First-principles data

1. InPO$_3$ (space group P$\bar{4}$2$_1$c, tetragonal): r²SCAN+rVV10 E(VB) − E(VB−1) 0.00 eV
2. SrRu$_2$Zn$_2$B (space group P4/mmm, tetragonal): r²SCAN net magnetization 0.1 μ_B/atom
3. Ba$_2$BiSb$_2$ (space group Immm, orthorhombic): r²SCAN+rVV10 ε$_2$^inter(3 eV) 12, ε$_2$^inter(5 eV) 6.6
4. Ca11Al14O32 (space group C2): r²SCAN C11 161 GPa, C12 64.3 GPa, C13 68.1 GPa, C22 172 GPa, C23 58.6 GPa, C33 165 GPa
5. Ca$_4$PSe$_2$Br (space group P2/m, monoclinic): r²SCAN+rVV10 density of states effective mass for electrons 0.54 m0, effective density of states for electrons at T = 300 K 9.9e+18 per cm³, energy separation to the next conduction band 1.15 eV, hole mass 0.63 m0, m$_h$* (DOS) 0.92 m0, valence band effective density of states N$_v$ at 300 K 2.2e+19 per cm³
6. SrIrIn (space group Pnma, orthorhombic): r²SCAN calculated energy gap 0.0 eV
7. Li$_2$Si$_2$O$_5$ (LS2) (space group Pbcn, orthorhombic): r²SCAN shifted to the HSE06 gap refractive index in the long-wavelength limit 1.54, optical dielectric constant 2.39, optical constant n at 589 nm 1.55, long-wavelength refractive-index anisotropy 0.012, birefringence at a wavelength of 589 nm 0.013, reciprocal dispersive power 82; vs lab value: Li2Si2O5 (phase not stated): refractive index = 1.55
8. ordered MnTe$_{0.75}$Se$_{0.25}$ (space group P$\bar{6}$m2, hexagonal): r²SCAN shear modulus μ 23.8 GPa, modulus of elasticity in tension 62.8 GPa, Poisson's ratio σ 0.32, ρ 6.08 g/cm3, inverse volume compressibility 57.3 GPa, Ranganathan–Ostoja-Starzewski anisotropy index 0.16
9. LiSrLuS$_3$ (space group C2/m, monoclinic): r²SCAN bulk modulus divided by modulus of rigidity 1.54, longitudinal sound velocity 4.95 km s⁻¹, transverse speed of sound 2.92 km s⁻¹, average acoustic velocity 3.24 km s⁻¹, Debye temp. 345 K, κ$_L$,min 0.77 W/mK
10. RhPtCu$_6$ (space group P4/mmm, tetragonal): r²SCAN mean atomic volume 12 Å³ per atom
11. K3Ac2PuO6 (space group C2/m): r²SCAN+U shortest Pu–O bond length 2.41 Å, shortest Ac–O bond length 2.53 Å, shortest K–O bond length 2.82 Å
12. Ag2Ga2Sn (space group C2/m): r²SCAN g(E$_F$) 0.30 per eV per atom